{"formula": "CsH", "sg": "P-6m2, no. 187", "case": "neutral vacant cesium site, supercell of 36 atoms", "xc": "WC", "remark": "doubtful: the moment doesn't fit the electron count, so bands are partly filled on this k-mesh", "total magnetic moment per cell [μB]": 0.500, "largest local magnetic moment (spin contribution) [μB]": 0.031}
{"formula": "Ag3TaSe2Te2", "sg": "Cmm2, no. 35", "case": "bromine substituting for tellurium, 1 out of 8", "xc": "GGA-PBEsol", "total magnetic moment per cell [μB]": 1, "largest local magnetic moment (spin contribution) [μB]": 0.361}
{"formula": "FrAg3S2", "sg": "P-3m1, no. 164", "case": "chlorine substituting for sulfur, 1 out of 12", "xc": "r2SCAN+D3(BJ)-ATM", "total magnetic moment per cell [μB]": 1, "largest local magnetic moment (spin contribution) [μB]": 0.165}
{"formula": "Co5Ni2Ge4", "sg": "P3m1, no. 156", "case": "platinum substituting for cobalt (next to 7 Co, 6 Ge and 1 Ni), 1 out of 15", "xc": "r²SCAN", "remark": "doubtful", "total magnetic moment per cell [μB]": 15.53}
{"formula": "CdZn3S2Te2", "sg": "Cm, no. 8", "case": "gallium substituting for zinc (site 6 of 6), 1 out of 12", "xc": "GGA-PBEsol", "remark": "doubtful: the moment doesn't fit the electron count, so bands are partly filled on this k-mesh", "total magnetic moment per cell [μB]": 0.579, "largest local magnetic moment (spin contribution) [μB]": 0.144}
{"formula": "Na2MnP2O7", "sg": "P-1", "case": "Ag substituting for Na (5-fold site), 1 in 8", "xc": "r2SCAN+rVV10", "total magnetic moment per cell [μB]": 20, "largest local magnetic moment (spin contribution) [μB]": 4.438}
{"formula": "Ga2AlP3", "sg": "P-4m2, no. 115", "case": "neutral vacant gallium site (site 2 of 3), supercell of 48 atoms", "xc": "r²SCAN", "remark": "doubtful", "total magnetic moment per cell [μB]": 0.185, "largest local magnetic moment (spin contribution) [μB]": 0.027}
{"formula": "Rb4Cl3Br", "sg": "I4/mmm", "case": "S substituting for Cl (site 1 of 2), 1 in 15", "xc": "r²SCAN", "total magnetic moment per cell [μB]": 1, "largest local magnetic moment (spin contribution) [μB]": 0.864}
{"formula": "Sn4PtS10", "sg": "P-3m1, no. 164", "case": "phosphorus substituting for sulfur (site 3 of 5), 1 out of 30", "xc": "rVV10", "total magnetic moment per cell [μB]": 1, "largest local magnetic moment (spin contribution) [μB]": 0.355}
{"formula": "Pb4AsI5", "sg": "P-1, no. 2", "case": "neutral vacant lead site (next to 1 As and 5 I), supercell of 30 atoms", "xc": "DFT-LDA", "remark": "doubtful", "total magnetic moment per cell [μB]": 0.434, "largest local magnetic moment (spin contribution) [μB]": 0.143}
{"formula": "ZnCN2", "sg": "I-42d, no. 122", "case": "gallium substituting for zinc, 1 out of 12", "xc": "DFT-LDA", "total magnetic moment per cell [μB]": 1, "largest local magnetic moment (spin contribution) [μB]": 0.573}
{"formula": "Mn2Sn3O8", "sg": "C2/m, no. 12", "case": "nitrogen substituting for oxygen (next to 3 Sn), 1 out of 16", "xc": "r²SCAN", "total magnetic moment per cell [μB]": 19, "largest local magnetic moment (spin contribution) [μB]": 4.245}
{"formula": "Ba3WO6", "sg": "C2/m, no. 12", "case": "rubidium substituting for barium (5-fold site), 1 out of 12", "xc": "DD-r2SCANH", "total magnetic moment per cell [μB]": 1, "largest local magnetic moment (spin contribution) [μB]": 0.281}
{"formula": "Rh2O3(II)-type Al2O3", "case": "vanadium substituting for aluminum, 1 out of 16", "xc": "GGA-PBEsol", "total magnetic moment per cell [μB]": 2}
{"formula": "chalcopyrite AgAlS2", "sg": "I-42d, no. 122", "case": "iron substituting for silver, 1 out of 8", "xc": "r2SCAN+rVV10", "total magnetic moment per cell [μB]": 3, "largest local magnetic moment (spin contribution) [μB]": 2.740}
{"formula": "Ga4Al2P3Sb3", "sg": "P3m1, no. 156", "case": "zinc substituting for gallium (site 4 of 4), 1 out of 12", "xc": "mBEEF", "remark": "doubtful", "total magnetic moment per cell [μB]": 0.110, "largest local magnetic moment (spin contribution) [μB]": 0.015}
{"formula": "rock-salt SrS", "sg": "Fm-3m", "case": "neutral H interstitial, 32-atom cell", "xc": "r2SCAN+D3(BJ)-ATM", "total magnetic moment per cell [μB]": 1, "largest local magnetic moment (spin contribution) [μB]": 0.488}
{"formula": "Al5P3AsSb", "sg": "R3m, no. 160", "case": "oxygen substituting for phosphorus (site 2 of 3), 1 out of 12", "xc": "GGA-PBEsol", "remark": "doubtful", "total magnetic moment per cell [μB]": 0.333, "largest local magnetic moment (spin contribution) [μB]": 0.048}
{"formula": "Cs6OTe2", "sg": "P-3, no. 147", "case": "iodine substituting for tellurium, 1 out of 6", "xc": "HSE", "remark": "doubtful", "total magnetic moment per cell [μB]": 1}
{"formula": "wolframite NiWO4", "case": "aluminum substituting for tungsten, 12.5% Al doping", "xc": "GGA-PBEsol", "remark": "not the ground state", "total magnetic moment per cell [μB]": 13, "largest local magnetic moment (spin contribution) [μB]": 1.405}
{"formula": "CaMn2As2", "sg": "P-3m1", "case": "Si substituting for As, 1 in 12", "xc": "r2SCAN+rVV10", "remark": "doubtful", "total magnetic moment per cell [μB]": 0.440, "largest local magnetic moment (spin contribution) [μB]": 4.150}
{"formula": "ε-FeSi", "case": "nickel substituting for silicon, 1 out of 16", "xc": "optPBE-vdW", "total magnetic moment per cell [μB]": 4.088, "largest local magnetic moment (spin contribution) [μB]": 0.798}
{"formula": "K4HClBr2", "sg": "P2/m, no. 10", "case": "oxygen substituting for chlorine, 1 out of 4", "xc": "r²SCAN", "total magnetic moment per cell [μB]": 1}
{"formula": "NaFeSO4F", "sg": "P-1, no. 2", "case": "hydrogen substituting for oxygen (site 4 of 4), 1 out of 16", "xc": "r²SCAN", "total magnetic moment per cell [μB]": 1, "largest local magnetic moment (spin contribution) [μB]": 3.499}
{"formula": "Al7P3As3Sb", "sg": "Imm2", "case": "neutral P vacancy (site 2 of 3), 28-atom cell", "xc": "GGA-PBEsol", "remark": "doubtful", "total magnetic moment per cell [μB]": 0.246, "largest local magnetic moment (spin contribution) [μB]": 0.018}
{"formula": "wurtzite MgSe", "case": "rhodium substituting for magnesium, 1 out of 24", "xc": "GGA-PBEsol", "total magnetic moment per cell [μB]": 3, "largest local magnetic moment (spin contribution) [μB]": 1.603}
{"formula": "beta-GaSe", "case": "niobium substituting for selenium, 1 out of 16", "xc": "vdW-DF", "total magnetic moment per cell [μB]": 1, "largest local magnetic moment (spin contribution) [μB]": 0.904}
{"formula": "Co2B", "sg": "I4/mcm, no. 140", "case": "antimony substituting for cobalt, 1 out of 16", "xc": "r²SCAN", "remark": "doubtful: two programs disagree under PBEsol", "total magnetic moment per cell [μB]": 16.99}
{"formula": "Rb3KH4", "sg": "Pm-3m, no. 221", "case": "neutral vacant hydrogen site (next to 6 Rb), supercell of 32 atoms", "xc": "r²SCAN", "total magnetic moment per cell [μB]": 1, "largest local magnetic moment (spin contribution) [μB]": 0.020}
{"formula": "NbCrP", "sg": "P31m, no. 157", "case": "chlorine substituting for phosphorus (next to 6 Cr and 3 Nb), 1 out of 9", "xc": "r²SCAN", "remark": "doubtful", "total magnetic moment per cell [μB]": 6.659}
{"formula": "thortveitite-type Lu2Si2O7", "case": "chromium substituting for silicon, 1 out of 6", "xc": "r2SCAN+rVV10", "total magnetic moment per cell [μB]": 2, "largest local magnetic moment (spin contribution) [μB]": 1.595}
{"formula": "Ca3VN3", "sg": "Cmcm, no. 63", "case": "lead substituting for vanadium, 1 out of 4", "xc": "WC", "total magnetic moment per cell [μB]": 0.989, "largest local magnetic moment (spin contribution) [μB]": 0.405}